[HSE06 on r2SCAN+rVV10 geometries] a 5-layer stack of MoS2 in AbA BaB AcA CaC AcA stacking, sites lettered from the bottom, anions in capitals (remark: not checked against measurements): CBM at K vs. vacuum (top surface) = -4.270 eV, layer 1 contribution to the CBM (layers counted from the bottom) = 0.00 %, layer 2 contribution to the CBM (layers counted from the bottom) = 100 %, layer 3 contribution to the CBM (layers counted from the bottom) = 0.00 %, layer 4 contribution to the CBM (layers counted from the bottom) = 0.00 %, layer 5 contribution to the CBM (layers counted from the bottom) = 0.00 %
[r2SCAN+rVV10] a 5-layer stack of WS2 in AbA BaB AcA BaB AbA stacking, sites lettered from the bottom, anions in capitals (remark: not checked against measurements): CB edge position (0.53 of the way from the zone centre to K) vs. top vacuum level = -4.059 eV, layer 1 contribution to the CBM (layers counted from the bottom) = 12 %, layer 2 contribution to the CBM (layers counted from the bottom) = 26 %, layer 3 contribution to the CBM (layers counted from the bottom) = 22 %, layer 4 contribution to the CBM (layers counted from the bottom) = 26 %, layer 5 contribution to the CBM (layers counted from the bottom) = 12 %